compound  case  functional  average Zr–O bond distance for coordinated carboxy groups [Å]  ⟨r(Zr–O<sub>OH</sub>)⟩ [Å]  mean Zr–O(H2O) bond length [Å]  number of hydrogen bonds donated to outer-sphere water molecules  H-bond count with outer waters (solute as acceptor)
aqueous [Zr(C2F3O2)(OH)3(H2O)2]  octahedral, singlet, ligand bound by 1 carboxyl O; ligand, in any protonation state: trifluoroacetate  B3LYP-D4/C-PCM with 12 explicit outer waters  2.245  2.016  2.264  6  6